Computed values

HISS gives orthorhombic ordered Nb$_{0.5}$Ta$_{0.5}$B [Pmc2$_1$, no. 26] a theoretical energy gap of 0.00 eV.

HSE12 gives monoclinic Fe$_2$AuC [C2/m, no. 12] a net spin moment of 1.67 μB per atom.

PET-OMAD-S (machine-learned potential) predicts that tetragonal ordered Mg$_{0.5}$Zn$_{0.5}$O [P4/nmm, no. 129] has a lattice thermal conductivity at room temperature, averaged over x, y and z of 10.21 W m⁻¹ K⁻¹, a lattice thermal conductivity κ$_⊥$ (normal to c) at room temperature of 11.04 W m⁻¹ K⁻¹, a lattice thermal conductivity in the c direction at room temperature of 8.527 W m⁻¹ K⁻¹ and an average lattice thermal conductivity of the isotopically pure crystal at room temperature of 10.40 W m⁻¹ K⁻¹.

HSE gives BaCdGe [P63/mmc] (on the lattice of BaAuGe) a theoretical energy gap of 0.00 eV.

HSE predicts that rhombohedral Mg$_2$CdZnO$_4$ [R3m, no. 160] (+3% uniaxial strain along [0001]) has a theoretical energy gap of 2.85 eV.

HSE predicts that MoPt2Au [P4/mmm] has a N(E) within ~0.2 eV of E$_F$ of 0.436 states/eV per atom, a Fermi velocity averaged over the Fermi surface of 6.213 10⁵ m/s, a shear modulus (VRH average) of 81.38 GPa, a polycrystalline Young's modulus (Hill) of 218.4 GPa, an elastic stiffness constant C$_{11}$ of 377.1 GPa and an elastic stiffness constant C$_{12}$ of 133.2 GPa.

r²SCAN predicts that trigonal B$_3$PAsSb [P3m1, no. 156] (-1.5% biaxial strain in the (0001) plane) has an average volume per atom of 14.1 Å³/atom.

PET-OMAD-S (machine-learned potential) gives tetragonal CaAuZn$_2$Si [I4mm, no. 107] (-2.4% uniaxial strain along [100]) a lowest optical phonon frequency at Γ (imaginary shown as negative) of 94.31 cm⁻¹.

revM11 predicts that C40 CrSi2 [P6222] has a theoretical minimum vertical band gap of 6.305 eV. In the lab, it shows a smallest direct gap of 0.67 eV (optical absorption).

rVV10 predicts that monoclinic WF$_5$ [C2/c, no. 15] (+2.4% biaxial strain in the (001) plane, other dimensions held) has a lowest optical phonon frequency at Γ (imaginary shown as negative) of 61.80 cm⁻¹.

GGA-PBEsol gives trigonal SrAl$_2$C$_2$ [P-3m1, no. 164] (remark: without LO-TO splitting) a top zone-centre optical mode of 558 cm⁻¹.

HSE gives monoclinic CsBe$_2$Cl$_5$ [C2, no. 5] a theoretical energy gap of 7.33 eV.

DFT-LDA gives trigonal In$_3$Al$_3$Sb$_2$As$_4$ [P3m1, no. 156] a theoretical energy gap of 0.00 eV.

PET-MAD-S 1.6 (machine-learned potential) predicts that monoclinic Hg$_3$In$_3$As$_2$PSe$_3$ [Cm, no. 8] (+3% biaxial strain in the (010) plane) has a strain energy of 15.44 meV atom⁻¹ and an average in-plane stress (tensile positive) of 2.816 GPa.

OFR2 predicts that tetragonal BaHN [I4mm, no. 107] has an E$_{form}$ of -0.73 eV per atom. Experimentally, BaHN (Fm-3m) has a formation enthalpy of -53.8 kcal/mol, or -0.778 eV/atom (298 K).

r²SCAN gives orthorhombic SnHg$_2$Cd$_2$S$_5$ [Imm2, no. 44] (remark: without LO-TO splitting) a top zone-centre optical mode of 276 cm⁻¹.